Ta2RhZn in P4/nmm by PET-MAD, harmonic, on a structure that the potential relaxed and DFT didn't → lowest optical phonon at Γ (negative if imaginary) by a learned potential 64 cm⁻¹, highest phonon at Γ without the LO shift by a learned potential 195 cm⁻¹, lowest phonon among the waves that double the cell (negative if imaginary) by a learned potential 29 cm⁻¹, most imaginary phonon (negative, or 0 if there is none) by a learned potential 0 cm⁻¹, top of the phonon spectrum by a learned potential 210 cm⁻¹, mean phonon frequency by a learned potential 135 cm⁻¹
PtAu2MoO6 in C2/c by r²SCAN → volume 15.4 Å³/atom
GaMo3O6 in P-1 by r²SCAN → volume 14.0 Å³/atom
CsFeSiO4 in Imm2 by r²SCAN → magnetic moment 0.00 μB/atom
HfZrSe2S2 in P2/m by r2SCAN+rVV10 → magnetic moment 0.00 μB/atom
Cr3CoGa2 in P4/mmm by BEEF-vdW → magnetic moment 0.42 μB/atom
iron(II) bromide in Pnnm by r2SCAN+U+rVV10 → density 4.86 g/cm³ [lab value: FeBr2 (P-3m1): density 4.636 g/cm³ (298 K)]
K7PbBi2B15O30 in R32 by r2SCANh → calculated band gap 4.36 eV